Relaxed structures from a DFT study of C on Sb's site at the Sb core of the 90° Shockley partial in GaSb (F-43m)

They can include metastable forms and reference structures, such as a clean host or a free molecule. Learned potentials proposed many of the starting structures, and made any amorphous part.

The defect in the dipole's cell (CGa288Sb287, charge +1), relaxed in r2SCAN:
576
Lattice="21.2393 -21.3152 0.0118 23.7565 21.3152 -0.032 0 0 17.3492" pbc="T T T"
Sb 22.114 -18.203 0.015
Ga 24.593 -17.303 0.014
Sb 16.965 -14.641 0.01
Sb 24.486 -14.642 0.009
Ga 19.472 -13.75 0.012
Ga 26.956 -13.701 0.002
Sb 11.88 -11.1 0.019
Sb 19.438 -11.086 0.009
Sb 26.935 -11.053 -0.001
Ga 21.947 -10.204 0.005
Sb 21.983 -7.541 0.006
Ga 24.491 -6.652 0.001
Ga 9.308 -6.624 0.017
Ga 16.981 -6.646 0
Ga 31.975 -6.596 0.009
Sb 39.185 -4.095 -0.004
Sb 9.215 -3.954 0.019
Sb 24.616 -3.99 0.001
Sb 32.126 -3.921 0.01
Ga 4.145 -3.105 0.02
Ga 19.659 -3.106 0
Ga 27.128 -3.095 -0.006
Sb 20.019 -0.456 0.001
Sb 41.304 -0.48 -0.013
Ga 1.207 0.449 0.035
Sb 22.865 3.106 -0.005
Sb 38.358 3.056 -0.001
Sb 15.524 3.235 -0.001
Ga 25.391 4.008 -0.007
Ga 40.843 4.015 -0.011
Ga 18.002 4.06 -0.001
Sb 33.1 6.591 0.026
Sb 18.07 6.696 0.007
Sb 25.509 6.668 -0.004
Ga 28.033 7.542 -0.001
Ga 35.622 7.519 -0.01
Ga 20.557 7.567 -0.004
Sb 13.122 10.187 -0.015
Sb 20.576 10.216 0.003
Sb 28.069 10.209 -0.002
Ga 15.606 11.059 0.027
Ga 23.066 11.109 -0.007
Ga 30.59 11.086 0.013
Sb 23.021 13.767 -0.009
Sb 30.56 13.761 -0.003
Ga 18.048 14.584 -0.005
Ga 25.516 14.654 -0.011
Sb 25.402 17.315 -0.016
Ga 20.382 18.176 -0.005
Sb 3.754 -0.448 0.099
Ga 8.592 0.433 0.082
Ga 33.104 3.899 0.07
Sb 15.575 13.696 0.072
Ga 34.587 -2.73 0.308
Ga 14.954 0.672 0.333
C 35.081 -0.745 0.686
Ga 12.661 0.661 1.337
Sb 37.206 -0.657 1.733
Sb 13.231 -3.86 2.006
Sb 31.253 -0.534 2.042
Ga 33.869 0.179 2.021
Sb 11.878 3.153 2.026
Sb 30.624 -11.091 2.144
Ga 13.174 -6.553 2.096
Ga 30.826 -3.169 2.149
Ga 37.915 -3.206 2.135
Ga 15.86 -3.044 2.143
Ga 26.297 0.458 2.088
Ga 42.478 0.464 2.145
Sb 26.65 3.106 2.148
Ga 36.921 3.86 2.134
Ga 29.225 3.959 2.146
Ga 7.03 4.059 2.122
Ga 14.292 4.146 2.133
Sb 36.883 6.567 2.146
Ga 9.415 7.594 2.099
Sb 18.379 -18.196 2.178
Ga 20.868 -17.294 2.184
Sb 20.742 -14.64 2.177
Sb 28.183 -14.616 2.153
Ga 15.648 -13.797 2.177
Ga 23.235 -13.753 2.173
Sb 15.649 -11.108 2.17
Sb 23.198 -11.096 2.169
Ga 33.122 -10.273 2.156
Ga 10.624 -10.17 2.193
Ga 18.17 -10.208 2.18
Ga 25.689 -10.198 2.169
Sb 33.101 -7.646 2.156
Sb 10.636 -7.469 2.181
Sb 18.212 -7.532 2.186
Sb 25.723 -7.546 2.165
Ga 35.557 -6.761 2.248
Ga 20.739 -6.655 2.177
Ga 28.219 -6.667 2.154
Sb 5.453 -3.971 2.197
Sb 20.871 -3.989 2.184
Sb 28.326 -4.016 2.151
Ga 23.4 -3.092 2.167
Ga 7.963 -3.025 2.23
Sb 16.415 -0.426 2.244
Sb 23.744 -0.441 2.151
Ga 18.91 0.45 2.202
Ga 5.067 0.456 2.25
Sb 34.346 2.87 2.217
Sb 4.59 3.104 2.172
Sb 19.156 3.108 2.172
Ga 21.655 4.001 2.167
Sb 29.304 6.635 2.159
Sb 21.77 6.66 2.167
Sb 14.351 6.759 2.171
Ga 31.852 7.485 2.208
Ga 16.848 7.568 2.176
Ga 24.27 7.56 2.165
Sb 16.849 10.204 2.192
Sb 24.309 10.222 2.166
Sb 31.874 10.186 2.182
Ga 19.331 11.09 2.172
Ga 26.816 11.11 2.165
Sb 19.285 13.738 2.173
Sb 26.789 13.777 2.162
Ga 21.761 14.636 2.162
Ga 29.3 14.674 2.169
Sb 21.643 17.291 2.155
Ga 24.114 18.193 2.151
Sb 23.749 20.852 2.16
Sb 35.49 -4.125 2.36
Sb 7.66 -0.36 2.414
Sb 12.669 -0.376 3.872
Ga 38.488 0.403 4.08
Ga 12.075 -2.976 4.227
Sb 41.135 -0.463 4.214
Ga 29.999 0.423 4.175
Ga 10.675 4.107 4.225
Sb 16.954 -14.664 4.34
Sb 24.473 -14.652 4.343
Ga 19.465 -13.768 4.342
Ga 26.953 -13.763 4.337
Sb 19.441 -11.102 4.341
Sb 26.904 -11.115 4.334
Ga 14.39 -10.166 4.329
Ga 21.95 -10.214 4.338
Ga 29.388 -10.244 4.32
Sb 21.994 -7.551 4.336
Sb 29.387 -7.612 4.327
Sb 14.411 -7.469 4.303
Ga 31.886 -6.83 4.333
Ga 24.499 -6.651 4.331
Sb 31.901 -4.219 4.322
Sb 24.632 -3.992 4.325
Sb 39.172 -4.024 4.322
Ga 19.627 -3.082 4.349
Ga 27.144 -3.1 4.314
Sb 27.476 -0.452 4.261
Ga 1.229 0.457 4.329
Sb 30.467 3.046 4.331
Sb 15.443 3.106 4.279
Sb 22.882 3.107 4.332
Sb 38.285 3.07 4.29
Sb 8.201 3.227 4.324
Ga 17.93 3.99 4.333
Ga 25.411 4.003 4.319
Ga 40.812 3.984 4.3
Sb 18.038 6.647 4.343
Sb 10.652 6.739 4.255
Sb 25.525 6.669 4.327
Ga 20.53 7.534 4.334
Ga 35.628 7.49 4.326
Ga 13.128 7.609 4.335
Ga 28.051 7.552 4.324
Sb 13.114 10.234 4.338
Sb 20.562 10.189 4.335
Sb 28.095 10.229 4.329
Ga 23.051 11.093 4.334
Ga 30.62 11.131 4.339
Sb 23.01 13.752 4.331
Sb 30.624 13.824 4.331
Ga 18.03 14.637 4.327
Ga 25.503 14.639 4.328
Sb 25.38 17.299 4.321
Ga 20.379 18.214 4.301
Sb 22.119 -18.202 4.351
Ga 24.597 -17.303 4.353
Sb 11.881 -11.12 4.352
Ga 16.956 -6.609 4.352
Ga 9.39 -6.505 4.359
Sb 17.052 -3.933 4.362
Sb 9.411 -3.791 4.361
Ga 4.114 -3.121 4.355
Sb 3.742 -0.459 4.355
Sb 20.002 -0.433 4.423
Ga 15.155 0.433 4.392
Ga 22.557 0.454 4.358
Ga 33.111 3.776 4.413
Sb 33.118 6.509 4.374
Ga 15.61 11.07 4.358
Sb 15.577 13.704 4.387
Ga 34.307 -3.251 4.572
Ga 8.777 0.658 4.684
Sb 33.868 -0.647 4.886
Ga 11.063 0.646 5.693
Sb 31.255 -0.664 6.221
Sb 37.658 -0.508 6.414
Ga 42.432 0.45 6.396
Sb 11.823 3.137 6.373
Ga 9.424 7.577 6.444
Sb 18.34 -18.206 6.507
Ga 20.841 -17.311 6.515
Sb 20.727 -14.652 6.516
Sb 28.18 -14.611 6.522
Ga 15.692 -13.754 6.508
Ga 23.224 -13.767 6.514
Sb 15.67 -11.079 6.494
Sb 23.186 -11.107 6.511
Sb 30.627 -11.101 6.487
Ga 10.626 -10.181 6.52
Ga 18.19 -10.199 6.506
Ga 25.677 -10.214 6.501
Ga 33.115 -10.246 6.522
Sb 25.704 -7.562 6.504
Sb 33.106 -7.621 6.53
Sb 10.635 -7.48 6.522
Sb 18.232 -7.533 6.501
Ga 20.757 -6.655 6.502
Ga 28.199 -6.698 6.498
Ga 13.169 -6.558 6.492
Sb 28.278 -4.052 6.496
Sb 5.427 -4.005 6.514
Sb 20.893 -3.994 6.498
Sb 13.218 -3.862 6.48
Ga 30.774 -3.253 6.468
Ga 37.95 -3.167 6.506
Ga 7.925 -3.05 6.509
Ga 23.425 -3.096 6.496
Sb 23.803 -0.45 6.5
Ga 26.333 0.464 6.462
Sb 4.587 3.116 6.512
Sb 19.132 3.1 6.508
Sb 26.646 3.113 6.492
Ga 14.308 4.01 6.462
Ga 21.647 3.988 6.495
Ga 29.203 3.982 6.48
Ga 37.021 3.961 6.51
Ga 7.04 4.068 6.521
Sb 29.299 6.65 6.496
Sb 36.943 6.637 6.495
Sb 14.329 6.662 6.485
Sb 21.764 6.652 6.502
Ga 16.814 7.543 6.507
Ga 24.27 7.545 6.495
Ga 31.848 7.49 6.516
Sb 16.832 10.189 6.526
Sb 24.305 10.208 6.5
Sb 31.873 10.186 6.505
Ga 19.319 11.076 6.494
Ga 26.814 11.092 6.497
Sb 19.279 13.726 6.482
Sb 26.777 13.758 6.495
Ga 21.75 14.649 6.491
Ga 29.287 14.644 6.495
Sb 21.631 17.31 6.477
Ga 24.109 18.206 6.482
Sb 23.758 20.868 6.453
Ga 35.593 -6.792 6.589
Ga 15.813 -3.007 6.553
Sb 7.326 -0.433 6.616
Ga 4.842 0.453 6.561
Ga 18.683 0.455 6.58
Sb 34.516 3.01 6.64
Sb 35.557 -4.17 6.674
Sb 16.079 -0.345 6.736
Ga 35.208 0.42 6.904
Sb 11.06 -0.412 8.209
Ga 30.219 0.43 8.529
Ga 38.893 0.439 8.536
Sb 14.446 -7.517 8.639
Ga 11.718 -3.008 8.554
Sb 27.607 -0.458 8.587
Sb 41.371 -0.469 8.628
Ga 22.552 0.455 8.64
Sb 30.495 3.079 8.635
Ga 10.69 4.086 8.559
Sb 10.643 6.715 8.611
Sb 22.102 -18.207 8.688
Ga 24.584 -17.311 8.688
Sb 24.476 -14.652 8.683
Sb 16.964 -14.64 8.685
Ga 19.472 -13.751 8.687
Ga 26.945 -13.718 8.677
Sb 11.883 -11.106 8.694
Sb 19.439 -11.086 8.683
Sb 26.914 -11.075 8.674
Ga 14.403 -10.198 8.668
Ga 21.948 -10.204 8.679
Ga 29.408 -10.206 8.655
Sb 29.426 -7.561 8.669
Sb 21.987 -7.541 8.68
Ga 24.496 -6.652 8.675
Ga 31.918 -6.697 8.692
Ga 9.308 -6.629 8.692
Ga 16.984 -6.646 8.673
Sb 39.194 -4.1 8.652
Sb 9.213 -3.958 8.694
Sb 17.112 -3.981 8.667
Sb 24.629 -3.989 8.674
Sb 31.966 -4.049 8.694
Ga 4.14 -3.105 8.692
Ga 19.665 -3.105 8.671
Ga 27.145 -3.094 8.666
Sb 20.03 -0.455 8.667
Ga 1.189 0.445 8.705
Sb 8.265 3.111 8.66
Sb 22.873 3.105 8.665
Sb 38.337 3.061 8.674
Sb 15.523 3.238 8.673
Ga 25.403 4.003 8.661
Ga 40.831 4.014 8.663
Ga 17.999 4.07 8.673
Sb 33.11 6.581 8.701
Sb 18.064 6.707 8.681
Sb 25.515 6.663 8.667
Ga 28.041 7.535 8.669
Ga 35.633 7.51 8.667
Ga 13.131 7.56 8.651
Ga 20.553 7.573 8.667
Sb 13.121 10.188 8.66
Sb 20.57 10.222 8.669
Sb 28.072 10.203 8.67
Ga 15.607 11.055 8.706
Ga 23.061 11.112 8.665
Ga 30.598 11.066 8.682
Sb 30.563 13.747 8.669
Sb 23.014 13.772 8.661
Ga 18.049 14.576 8.658
Ga 25.511 14.656 8.661
Sb 25.395 17.318 8.653
Ga 20.39 18.18 8.659
Sb 3.742 -0.448 8.771
Ga 8.588 0.432 8.758
Ga 33.092 3.886 8.756
Sb 15.575 13.689 8.753
Ga 34.465 -3.263 8.894
Ga 14.953 0.675 9.007
Sb 34.966 -0.683 9.377
Ga 12.661 0.662 10.012
Sb 37.61 -0.665 10.573
Sb 13.231 -3.862 10.679
Ga 26.303 0.455 10.748
Sb 11.878 3.154 10.701
Sb 28.182 -14.619 10.828
Ga 23.232 -13.757 10.849
Sb 15.649 -11.109 10.847
Sb 23.194 -11.098 10.846
Sb 30.624 -11.095 10.821
Ga 33.124 -10.277 10.837
Ga 25.685 -10.202 10.847
Sb 33.111 -7.652 10.845
Sb 25.716 -7.548 10.844
Ga 28.212 -6.672 10.838
Ga 13.174 -6.555 10.771
Sb 28.315 -4.016 10.841
Ga 37.987 -3.279 10.842
Ga 23.406 -3.093 10.839
Ga 15.861 -3.045 10.814
Sb 31.151 -0.51 10.816
Sb 23.746 -0.442 10.814
Ga 42.472 0.466 10.835
Sb 4.587 3.103 10.846
Sb 19.158 3.11 10.841
Sb 26.655 3.103 10.823
Ga 36.93 3.851 10.848
Ga 21.657 4.002 10.835
Ga 29.229 3.957 10.833
Ga 7.028 4.056 10.797
Ga 14.292 4.148 10.807
Sb 29.306 6.633 10.836
Sb 36.883 6.562 10.833
Sb 21.77 6.662 10.836
Sb 14.35 6.761 10.847
Ga 9.414 7.591 10.776
Ga 24.272 7.559 10.834
Sb 24.307 10.222 10.836
Ga 19.331 11.087 10.844
Ga 26.816 11.109 10.836
Sb 19.285 13.733 10.842
Sb 26.785 13.777 10.833
Ga 21.759 14.638 10.837
Ga 29.298 14.67 10.838
Sb 21.642 17.294 10.828
Ga 24.113 18.193 10.825
Sb 23.744 20.852 10.843
Sb 18.367 -18.195 10.858
Ga 20.861 -17.298 10.86
Sb 20.738 -14.643 10.854
Ga 15.65 -13.799 10.856
Ga 10.626 -10.176 10.869
Ga 18.171 -10.208 10.855
Sb 10.636 -7.473 10.855
Sb 18.213 -7.533 10.86
Ga 20.741 -6.656 10.85
Sb 5.449 -3.973 10.868
Sb 20.875 -3.989 10.856
Ga 30.814 -3.164 10.88
Ga 7.959 -3.026 10.904
Sb 16.418 -0.426 10.913
Ga 5.055 0.454 10.926
Ga 18.914 0.451 10.867
Ga 31.859 7.467 10.895
Ga 16.845 7.576 10.856
Sb 16.845 10.213 10.879
Sb 31.878 10.173 10.86
Ga 35.586 -6.798 10.966
Sb 34.302 2.989 10.995
Sb 35.541 -4.17 11.097
Sb 7.651 -0.362 11.089
Ga 33.602 0.415 11.381
Sb 12.673 -0.377 12.545
Ga 12.076 -2.976 12.899
Sb 41.162 -0.467 12.939
Ga 29.873 0.448 12.9
Ga 38.562 0.444 12.885
Ga 10.675 4.107 12.901
Sb 10.652 6.739 12.932
Sb 22.117 -18.204 13.027
Ga 24.596 -17.305 13.027
Sb 16.957 -14.659 13.021
Sb 24.472 -14.653 13.019
Ga 19.467 -13.765 13.021
Ga 26.953 -13.764 13.012
Sb 11.88 -11.121 13.032
Sb 19.44 -11.101 13.017
Sb 26.904 -11.117 13.011
Ga 14.389 -10.168 13.006
Ga 21.948 -10.215 13.015
Ga 29.388 -10.246 12.996
Sb 21.989 -7.553 13.013
Sb 29.385 -7.614 13.007
Sb 14.41 -7.47 12.978
Ga 31.885 -6.834 13.015
Ga 24.492 -6.655 13.011
Ga 16.956 -6.61 13.025
Ga 9.389 -6.504 13.031
Sb 31.896 -4.222 13.031
Sb 39.211 -4.079 13.029
Sb 24.619 -3.997 13.007
Sb 17.051 -3.934 13.035
Sb 9.41 -3.79 13.032
Ga 4.111 -3.122 13.029
Ga 19.626 -3.083 13.019
Ga 27.128 -3.109 13.006
Sb 3.733 -0.46 13.035
Sb 27.389 -0.454 12.967
Ga 1.216 0.454 13.018
Ga 22.553 0.455 13.024
Sb 15.444 3.105 12.952
Sb 22.879 3.108 13.003
Sb 30.451 3.053 13.035
Sb 38.295 3.09 13.011
Sb 8.202 3.227 12.999
Ga 17.932 3.988 13.005
Ga 25.408 4.003 12.993
Ga 40.821 3.994 12.99
Sb 18.04 6.645 13.017
Sb 25.523 6.67 12.998
Ga 20.532 7.534 13.006
Ga 35.623 7.488 13.017
Ga 13.129 7.606 13.014
Ga 28.049 7.553 13
Sb 13.116 10.232 13.019
Sb 20.562 10.189 13.009
Sb 28.093 10.23 13
Ga 23.051 11.092 13.007
Ga 30.617 11.133 13.011
Sb 23.009 13.752 13.006
Sb 30.622 13.826 13.001
Ga 18.048 14.594 13.02
Ga 25.502 14.64 13.001
Sb 25.376 17.3 12.998
Ga 20.395 18.203 12.992
Sb 19.999 -0.433 13.09
Ga 15.16 0.432 13.064
Sb 33.105 6.534 13.104
Ga 15.61 11.07 13.059
Sb 15.581 13.705 13.12
Ga 33.099 3.811 13.22
Ga 34.296 -3.248 13.283
Ga 8.777 0.657 13.356
Sb 33.839 -0.673 13.914
Ga 11.065 0.645 14.363
Sb 31.125 -0.671 14.925
Sb 11.823 3.136 15.048
Sb 37.599 -0.543 15.127
Ga 42.422 0.441 15.122
Ga 14.309 4.006 15.137
Ga 9.427 7.586 15.121
Sb 18.35 -18.21 15.192
Ga 20.847 -17.312 15.193
Sb 20.729 -14.653 15.193
Sb 28.184 -14.606 15.197
Ga 15.675 -13.77 15.188
Ga 23.226 -13.768 15.19
Sb 15.662 -11.09 15.17
Sb 23.186 -11.109 15.187
Sb 30.634 -11.089 15.164
Ga 10.624 -10.173 15.196
Ga 18.182 -10.206 15.182
Ga 25.676 -10.217 15.178
Ga 33.123 -10.232 15.2
Sb 25.7 -7.567 15.182
Sb 33.12 -7.602 15.209
Sb 10.635 -7.474 15.196
Sb 18.225 -7.538 15.177
Ga 20.748 -6.659 15.179
Ga 28.194 -6.705 15.179
Ga 13.169 -6.555 15.166
Sb 28.267 -4.065 15.184
Sb 5.427 -4.003 15.187
Sb 20.881 -3.997 15.174
Sb 13.219 -3.86 15.154
Ga 30.759 -3.27 15.191
Ga 37.969 -3.185 15.179
Ga 23.409 -3.1 15.175
Ga 7.926 -3.05 15.182
Ga 15.814 -3.007 15.226
Sb 23.761 -0.45 15.185
Ga 4.847 0.454 15.235
Ga 26.272 0.475 15.163
Sb 4.59 3.119 15.186
Sb 19.133 3.097 15.18
Sb 26.628 3.119 15.174
Ga 36.981 3.925 15.224
Ga 21.646 3.987 15.169
Ga 29.184 3.992 15.176
Ga 7.043 4.072 15.195
Sb 36.924 6.61 15.181
Sb 14.331 6.657 15.16
Sb 21.764 6.651 15.175
Sb 29.289 6.659 15.179
Ga 16.818 7.531 15.185
Ga 24.269 7.544 15.169
Ga 31.828 7.528 15.216
Sb 16.84 10.176 15.211
Sb 24.305 10.208 15.173
Sb 31.864 10.214 15.189
Ga 19.326 11.064 15.179
Ga 26.813 11.093 15.171
Sb 19.29 13.712 15.179
Sb 26.777 13.759 15.168
Ga 21.757 14.644 15.172
Ga 29.286 14.647 15.167
Sb 21.639 17.305 15.168
Ga 24.114 18.205 15.168
Sb 23.751 20.867 15.153
Ga 35.581 -6.701 15.302
Sb 7.329 -0.432 15.29
Ga 18.686 0.453 15.253
Sb 16.081 -0.346 15.409
Sb 34.527 2.842 15.42
Sb 35.536 -4.053 15.451
Ga 35.205 0.17 16.164
Sb 11.062 -0.411 16.88
Ga 11.72 -3.007 17.228
Ga 30.152 0.429 17.209
Ga 38.801 0.411 17.245
Ga 10.691 4.087 17.233
Ga 14.401 -10.196 17.342
Ga 29.431 -10.165 17.329
Sb 14.444 -7.516 17.314
Sb 29.474 -7.509 17.341
Sb 17.107 -3.982 17.344
Sb 27.56 -0.454 17.268
Ga 22.536 0.457 17.332
Sb 8.266 3.112 17.335
Sb 30.493 3.077 17.311
Sb 10.644 6.716 17.286
Ga 13.132 7.559 17.325
